Computed values

platinum [Fm-3m, cubic], migration of the S interstitial, at the highest-energy saddle point for 3D diffusion, S coordinated by 5 Pt by r²SCAN (remark: run without spin, though r2SCAN would give the crystal moments) -> minimum S-Pt distance 2.09 Å, d(S–nearest ideal Pt site) 1.55 Å, S jump distance 1.71 Å